DFT results

With DFT (r2SCAN), we obtain for the nitrogen interstitial (N<sub>i</sub>) in sapphire (Al<sub>2</sub>O<sub>3</sub>) (charge state -1) (remark: such values missed their lab check, which had only other elements) a ΔE<sub>B</sub>(Al 2p) w.r.t. perfect bulk (initial-state approx., 1 atom, 1.8 Å from defect center) of -0.74 eV, an aluminum 2p initial-state core-level shift (CLS) in binding energy with respect to the pristine crystal, for the one atom with the lower value among 2 inequivalent types 1.9 Å from the center of the defect of -0.81 eV, an initial-state Al 2p core-level binding energy shift relative to the pristine crystal for an atom 1.9 Å from the defect center (higher value of 2 inequivalent site types at that distance) of -0.53 eV, a ΔE<sub>B</sub>(Al 2p) w.r.t. perfect bulk (initial-state approx., 1 atom, 2.5 Å from defect center) of -0.48 eV, a ΔE<sub>B</sub>(Al 2p) w.r.t. perfect bulk (initial-state approx., 1 atom, 2.9 Å from defect center) of -0.33 eV and a ΔE<sub>B</sub>(Al 2p) w.r.t. perfect bulk (initial-state approx., 1 atom, 5.3 Å from defect center) of -0.62 eV.